Computed values

1. NH2/H-terminated Si(100)-(2×1) (one of each per dimer, all NH2 on the same side of the dimer row), surface Si atom (bonded to H and 3 Si; 1.7 Å below the surface's top heavy atom; one of 4 alike): HSE06 ΔSCF on r2SCAN+rVV10 geometries core-level Si 2p3/2 binding energy (from the vacuum level, calibrated to one measured line) 103.63 eV, core-level Si 2p3/2 binding-energy shift (relative to the substrate's own line) 0.27 eV
2. 4H-SiC (space group P63mc, No. 186), Si-site La, Wyckoff 2a site, 4-fold coordinated by C, mean neighbour distance 1.88 Å: HSE06 (remark: less sure for a partly filled d or f shell; the host's gap may be too narrow; not checked against measurements) transition level above valence band (+1/0) 0.58 eV, transition level below conduction band (+1/0) 2.56 eV, transition level above valence band (0/-1) 1.07 eV, transition level below conduction band (0/-1) 2.07 eV
3. (100) face of copper with one sulfur atom incorporated substitutionally in its first atomic layer, S shifts off the site during geometry optimization: r2SCAN+rVV10 on rescaled rev-vdW-DF2 geometries (remark: the same calculation in rev-vdW-DF2 missed its lab check on pure metals) substitution energy (S taken from gaseous H2S minus H2, Cu returned to solid Cu) -1.21 eV, segregation energy (from the like site 5.4 Å deep, negative if this site is favored) -1.87 eV
4. zinc-blende GaAs (space group F-43m), B on As's site, in its lowest form at each charge: HSE06 relaxation volume (charge 0) -18.3 Å³, slope of the formation energy with tensile biaxial strain in the (001) plane (charge 0) 95 meV/%, slope of the formation energy with tensile strain under uniaxial stress along [110] (charge 0, minimum over orientations) 6 meV/%, slope of the formation energy with tensile strain under uniaxial stress along [110] (charge 0, maximum over orientations) 87 meV/%
5. gaseous WCl2Br, name: bromodichlorotungsten: ωB97X-D3(BJ) Hirshfeld charge on the W atom 0.39 e, Hirshfeld charge on each Cl atom -0.14 e, Hirshfeld charge on the Br atom -0.11 e, Hirshfeld spin population on the W atom 2.65, Hirshfeld spin population on each Cl atom 0.12, Hirshfeld spin population on the Br atom 0.12
6. InGaZnO4 (space group P2/m, No. 10), pair made of a vacancy on the Zn sublattice and In-site W, Ga and Zn ordered in rows, charge +2, spin 1/2, on the In site with 6 O at a mean 2.19 Å, about C1 symmetry, nucleus: O with 1 Zn at 1.99 Å and 3 In at 2.16 to 2.18 Å, 2.92 Å from the atom with the most spin: r2SCAN on HSE06 geometries (remark: not fully relaxed) quadrupole coupling eQVzz/h of ¹⁷O -0.65 MHz, net spin on the atom (in its Voronoi cell) 0.028 electrons
7. YRhB4 (space group Pbam, No. 55), r2SCAN-relaxed structure, c < a < b: LAK ballistic conductance per area (across the (001) plane) 0.229 ×10¹⁵ S/m², ballistic conductance per area (across the (100) plane) 0.304 ×10¹⁵ S/m², ballistic conductance per area (across the (010) plane) 0.325 ×10¹⁵ S/m², ballistic conductance per area (across the (110) plane) 0.316 ×10¹⁵ S/m², ballistic conductance per area (across the (101) plane) 0.253 ×10¹⁵ S/m², ballistic conductance per area (across the (011) plane) 0.242 ×10¹⁵ S/m²
8. substitutional fluorine impurity (F_O) in amorphous In-Ga-Zn-O of composition In:Ga:Zn = 2:3:1, for EF at the conduction band minimum and ½F2 and ½O2 reservoirs, at the oxygen site formerly bound to gallium at 1.87 and 1.93 Å and indium at 2.18 Å: DD-PBE0 (remark: a learned potential made the glass; not checked against measurements; one site in one model) formation energy (charge +1) -0.42 eV, formation energy (charge -1) 1.38 eV